Calculated properties

Crystal	Symmetry	Theory	Result	experimental value
C₂Ga₂NbV₃	P3m1	r2SCAN	real part of the dielectric constant at a wavelength of 633 nm 8.6; dielectric loss factor ε″ at 633 nm wavelength 21	-
Ag5Pb2O6	P-31m	r2SCAN	bare conduction-electron plasma energy E_p 2.43 eV; minimum unscreened plasma energy over polarizations 1.96 eV; lowest bulk plasmon energy 0.95 eV; interband absorption onset energy 1.76 eV; spectral width of the transmission window above the plasmon 0.81 eV; opaque-surface solar absorptance α_sol 74 %	-
AuBaLaTe₃	Cmcm	r2SCAN + spin-orbit coupling	magnitude of the valence-band spin splitting 0.00 meV; spin-splitting coefficient α_VB 0.00 eV Å; CB spin splitting 0.00 meV; spin-splitting strength α in the conduction band 0.00 eV Å	-
Cr₂Mn₃V	P4/mmm	r2SCAN	calculated bandgap energy 0.00 eV	-
Ag₂AlCa₆	Fmmm	r2SCAN	Im ε_inter at ħω = 3 eV 3.4; Im ε_inter at ħω = 5 eV 3.1	-
Co₃Ir	Imm2	r2SCAN	shear modulus 100 GPa; Young's modulus E 264 GPa; transverse contraction ratio 0.31; ρ_calc 13 g cm⁻³; inverse volume compressibility 234 GPa; elastic anisotropy (universal index) 0.59	-
C₁₂H₈CuN₆O₇	C2/c	r2SCAN+rVV10	formation energy relative to the convex hull 479 meV per atom; crystal binding energy relative to isolated atoms 4.95 eV/atom; ρ_calc 1.96 g cm⁻³	-
Ag₅La₄Sb₇	I4̄2m	r2SCAN+rVV10	La-site V_zz 4.60 ×10²¹ V/m²; electric field gradient asymmetry η at the lanthanum nucleus 0.45; La quadrupolar coupling constant C_Q (absolute value) 22.9 MHz; highest NQR transition frequency for La 4.81 MHz	-
BaH₂Ni₃O₁₀V₂	R3̄m	r2SCAN+U	density-of-states mass of conduction electrons 8.6 m_0; CB effective density of states at 300 K 6.3e+20 per cm³; spacing of the two lowest conduction bands in the spin channel of the CBM 0.00 eV; hole effective mass m_p* 7.5 m_0; effective hole mass for density of states calculations 9.4 m_0; effective density of states in the valence band at 300 K 7.2e+20 per cm³	-
C₂H₆N₄O	P2₁/c	r2SCAN+rVV10	shear modulus 8.1 GPa; Young's modulus E 21.4 GPa; transverse contraction ratio 0.32; ρ_calc 1.51 g cm⁻³; inverse volume compressibility 15.0 GPa; elastic anisotropy (universal index) 3.1	-
spinel Cr₂MnS₄	-	r2SCAN + spin-orbit coupling	spin-only magnetisation 0.54 T	saturation moment per atom 0.181 μB (spinel, 4.2 K, at 10 kOe)
Au₂InZn₂	I4/mmm	r2SCAN	450 nm reflectance 76 %; 550 nm reflectance 78 %; 633 nm reflectance 76 %; 650 nm reflectance 75 %	-
BaHfPt	P4/nmm	r2SCAN	cell volume per atom 28.4 Å³/atom	-
Cl₆MnNa₂Sn	R3	r2SCAN+U+rVV10	centre of gravity of the occupied Cl 3p states with respect to the top of the valence band -2.68 eV	-
FeMoO₇V	P1̄	r2SCAN+U	number of electrons in occupied 3d states per Fe atom 5.5; centre of gravity of the occupied Fe 3d states with respect to the top of the valence band -5.53 eV; number of electrons in occupied 3d states per V atom 2.9; centre of gravity of the occupied V 3d states with respect to the top of the valence band -3.12 eV; number of electrons in occupied 4d states per Mo atom 3.4; centre of gravity of the occupied Mo 4d states with respect to the top of the valence band -3.74 eV	-
PrDyYb2S6	P21/m	r2SCAN+rVV10	net magnetic moment excluding the Pr and Dy 4f moments 0.00 μB per formula unit	-